Calculated properties

a shorted capacitor of polar (Pca21) Hf0.5Zr0.5O2 (001) between Ti-ended TiN(111) electrodes, 8 cation planes thick, ordered alloy, at +2% biaxial strain, rock-salt TiN strained to fit the film, abrupt single-domain model, polarization counted from cubic fluorite, planes counted from the interface that the polarization points away from by r2SCAN+rVV10 (remark: not checked against measurements) -> cation ⟨q_Bader⟩ in cation layer 1 2.16 e, cation ⟨q_Bader⟩ in cation layer 2 2.66 e, cation ⟨q_Bader⟩ in cation layer 3 2.67 e, cation ⟨q_Bader⟩ in cation layer 4 2.67 e, cation ⟨q_Bader⟩ in cation layer 5 2.67 e, cation ⟨q_Bader⟩ in cation layer 6 2.66 e
gaseous V(O)Me2⁻, triplet, anion of: dimethyloxovanadium by PBE0-D3(BJ)//ωB97X-D3(BJ) (remark: the singlet is spin-contaminated, so the true gap is probably about twice this) -> triplet-to-singlet electronic energy change 0.33 eV